wurtzite GaN (space group P63mc), B on Ga's site next to interstitial N, charge 0, spin 1/2, about Cs symmetry, nucleus: Ga with 4 N at 1.94 to 1.97 Å, 4.28 Å from the atom with the most spin, mean of 2 alike
functional: DD-PBE0 on HSE06 geometries
nuclear quadrupole coupling constant (NQCC) of gallium-69: 5.24 MHz
N↑ − N↓ in the atom's Voronoi cell: 0.003 electrons

β-Ga2O3 (space group C2/m), Co on Ga's site, charge -1, spin 3/2, on the Ga site with 6 O at a mean 2.00 Å, about Cs symmetry, nucleus: Ga with 6 O at 1.89 to 2.12 Å, 3.02 Å from the atom with the most spin, mean of 2 alike
functional: PBEsol on HSE06 geometries
nuclear quadrupole coupling constant (NQCC) of gallium-69: -6.71 MHz
N↑ − N↓ in the atom's Voronoi cell: -0.001 electrons

InGaZnO<sub>4</sub> (space group P2/m, No. 10), vanadium-on-Ga substitution, Ga and Zn ordered in rows, charge +1, spin 1/2, about Cs symmetry, nucleus: Ga with 4 O at 1.85 to 1.87 Å, 3.23 Å from the atom with the most spin
functional: HSE06
nuclear quadrupole coupling constant (NQCC) of gallium-69: 6.65 MHz
EFG asymmetry parameter η: 0.41
N↑ − N↓ in the atom's Voronoi cell: 0.000 electrons